DFT results

Task: estimate the B2GP-PLYP-D3(BJ)//ωB97X-D3(BJ) result for the gas-phase dissociative ionization e⁻ + SiH3(dmp) → SiH3⁺ + dmp + 2 e⁻ (dmp: 3-dimethylaminopropyl) (remark: not checked against measurements).
Answer: thermodynamic threshold (T = 0 K) 11.62 eV

Q: What does CCSD(T)//ωB97X-D3(BJ) give for the gas-phase dissociative ionization e⁻ + SiFBr2 → SiFBr + Br⁺ + 2 e⁻ (remark: not checked against measurements)?
A: The thermodynamic threshold (T = 0 K) is 13.68 eV.

Task: estimate the ωB97M-V//ωB97X-D3(BJ) result for the gas-phase dissociative ionization e⁻ + 1-C4H8 → allyl + CH3⁺ + 2 e⁻ (parent molecule: 1-butene, allyl: allyl radical).
Answer: thermodynamic threshold (T = 0 K) 12.91 eV

Q: What does PBE0-D3(BJ)//ωB97X-D3(BJ) give for the gas-phase dissociative ionization e⁻ + RhMe(CO)2 → RhMe(CO)⁺ + CO + 2 e⁻ (remark: not checked against measurements)?
A: The thermodynamic threshold (T = 0 K) is 9.37 eV.